Simulation summary

## Gd2SiO5 (P21/c)
r²SCAN+rVV10 results
density: 6.85 g/cm³
energy above competing phases: -44 meV/atom
cohesive energy: 7.08 eV/atom
measured: density = 6.71 g/cm³ (298 K, Ce-activated)